Calculated properties

Mg6SiGe3 (space group Amm2) by LAK (remark: doubtful: it includes the strain energy of another functional's geometry) -> mixing enthalpy with respect to P4/mbm Mg3Si2 and P4/mbm Mg3Ge2 3.201 meV atom⁻¹